DFT results

Compound & Space group & Case & Method & DOS near EF (about ±0.2 eV) [states/eV per atom] \\
\hline
TiSSe & P3m1 & sheet, 1 layer & MS2 & 0.201 \\